Crystal; Case; Functional; Remark; Result
an adlayer of HCOO on Rh(100); 1.16 nm² cell; r²SCAN+rVV10//rev-vdW-DF2; -; "E_f/adsorbate (mean) at 8.6 per nm², gas references H2O, CH4 and H2 1.63 eV; E_f/adsorbate (mean) at 10.3 per nm², gas references H2O, CH4 and H2 2.06 eV"
adlayer of CHC on Al/Cu-terminated η2-CuAl(001) (axes b < c < a); supercell area of 1.23 nm²; optB88-vdW//rev-vdW-DF2; "not checked against measurements; the surface itself rearranges"; "mean reaction energy per adsorbate for forming the adlayer from CH4(g) and H2(g), at 4.1 nm⁻² 3.52 eV; mean reaction energy per adsorbate for forming the adlayer from CH4(g) and H2(g), at 5.7 nm⁻² 3.52 eV; mean reaction energy per adsorbate for forming the adlayer from CH4(g) and H2(g), at 8.1 nm⁻² 3.63 eV; mean reaction energy per adsorbate for forming the adlayer from CH4(g) and H2(g), at 9.7 nm⁻² 3.72 eV; mean reaction energy per adsorbate for forming the adlayer from CH4(g) and H2(g), at 10.6 nm⁻² 3.78 eV"
adlayer of Cp on Si/Ti-terminated C54-TiSi2(131) (axes a < b < c); supercell area of 1.84 nm²; rev-vdW-DF2; not checked against measurements; "mean reaction energy per adsorbate for forming the adlayer from CH4(g) and H2(g), at 3.8 nm⁻² 4.86 eV; mean reaction energy per adsorbate for forming the adlayer from CH4(g) and H2(g), at 4.3 nm⁻² 5.15 eV"
an adlayer of CN on Al-terminated D023-ZrAl3(110); 1.47 nm² cell; optB88-vdW//rev-vdW-DF2; "not checked against measurements; the surface itself rearranges; at best metastable in rev-vdW-DF2; may be far too high, as forms that rebuild the surface were set aside"; E_f/adsorbate (mean) at 10.2 per nm², gas references CH4, NH3 and H2 2.00 eV